Computed values

## orthorhombic Al3Te3I (Pnma)
r2SCAN+rVV10 and r2SCAN results
hole Fröhlich parameter αh: 1.40
hole polaron binding energy: 39 meV
polaronic hole mass: 4.9 m_e